DFT results

ordered In0.75Al0.25As (P-43m), Ru on the Al site, ordered alloy, chemical potentials referenced to the elemental phases by DFT-HSE06 (remark: a hybrid suits this metal reservoir poorly; not checked against measurements) -> formation energy with the Fermi level at midgap 2.29 eV, ground-state defect charge for EF − EV = Eg/2 1 e, formation energy at the VBM for charge state +1 1.77 eV, formation energy at the VBM for charge state 0 2.51 eV